DFT results

Task: estimate the r2SCAN result for Ge4Rh (P3_121) (r2SCAN lattice parameters and atomic positions).
Answer: product ρλ of resistivity and mean free path (constant mean free path, along a) 46.5 ×10⁻¹⁶ Ω m², product ρλ of resistivity and mean free path (constant mean free path, along c) 21.1 ×10⁻¹⁶ Ω m² and product ρλ of resistivity and mean free path (constant mean free path, from the conductivity's mean over directions) 33.2 ×10⁻¹⁶ Ω m²

Q: What does r²SCAN-D4//ωB97X-D3(BJ) give for the gas-phase dissociative ionization e⁻ + MgH(tBu) → MgH + tBu⁺ + 2 e⁻ (remark: not checked against measurements)?
A: The thermochemical threshold energy at 0 K is 8.45 eV.